Computed values

DD-r²SCAN run on beta-gallium oxide, Zr_Ga–V_O, CN(Ga site) = 6 O at 2.00 Å on average, CN(O site) = 3 Ga at 1.87 Å on average, total moment 1 μ_B in the +2 charge state and 0 μ_B in the +1 charge state, using the metastable structure of the +2 charge state (remark: one charge is never the lowest (negative U); the pair isn't bound at some charges) finished: (2+/+) defect level above the top of the valence band = 2.32 eV, (2+/+) defect level below the bottom of the conduction band = 3.22 eV
HISS run on monoclinic hafnium oxide, W_Hf–H_i, spin-polarized, total moment 1 μB at charge state -2 and 0 μB at charge state -3 (remark: this method missed its lab check) finished: (2-/3-) defect level above the top of the valence band = 6.01 eV, (2-/3-) defect level below the bottom of the conduction band = 0.57 eV